Calculated properties

formula & space group & case & theory & remark & result \\
\hline
P4N6O & Pnnm & As substituting for P (next to 4 N), 1 in 16 & hybrid DFT (HSE06) & - & substitutional energy 3.2 eV \\
monoclinic Cd2BeMgTe4 & Cm & Vac_Cd⁰ (site 2 of 2), 48 atoms per supercell & DFT (r2SCAN) & - & mean radial displacement of the defect's first coordination shell (positive outward) -0.267 Å; largest displacement magnitude among host-lattice atoms 0.421 Å \\
cubic BiAuCa2 & Fm-3m & (110) slab, slab thickness = 7.9 Å & vdW-DF2 & - & theoretical electronic band gap 0.0 eV \\
tetragonal Al4Ni3Ti & I4/mmm & (100) slab, slab thickness = 9.7 Å & SevenNet-0 (machine-learned potential) & - & γ_surf 1.3 J m-2 \\
FeAg3F7 & Cmmm & Br substituting for F (2-fold site), 3.57% Br & DFT (r2SCAN) & not the ground state & average distance from the impurity site to the 2 nearest atoms 2.526 Å; ΔV_atom/V_atom 3.348 % \\
tetragonal V2BaP2 & I4/mmm & - & PBEsol+DMFT & - & max. long-lived d moment (PM state) 0.455 μ_B; maximum instantaneous local moment of a d shell 1.912 μ_B \\
monoclinic TaCr3Ag2S8 & P2/m & Vac_Cr⁰ (site 1 of 2), 28-atom supercell, referenced to the pure elements & DFT (r2SCAN) & not the ground state & E_form 4.6 eV \\
orthorhombic SnGa4Pd3Ba2 & C222 & La_Ba, site fraction 1/6 & AM05 & doubtful: it includes the strain energy of another functional's geometry & substitutional energy -0.5 eV \\
ScTeI & - & S substituting for Te in a sheet, 1 in 12 & HISS & doubtful & electron affinity (EA) 4.0 eV \\
tetragonal ZnAuMg6 & I4/mmm & - & DFT-PBEsol & - & elastic stiffness c33 46.64 GPa; elastic stiffness c44 33.82 GPa; Poisson's ratio (Hill) 0.347; polycrystalline P-wave velocity 4.038 km s⁻¹; polycrystalline shear wave velocity 1.954 km s⁻¹; Debye temperature (elastic) 241.6 K \\
monoclinic PtMnSe4 & C2/m & 2D sheet, 2-layer-thick film & r2SCAN+rVV10 & not the ground state & E_vac − E_F 5.4 eV \\
rhombohedral GdBaO2 & R-3m & (11-20) slab, slab thickness = 7.1 Å & DFT-PBEsol & - & E_vac − E_F 2.6 eV \\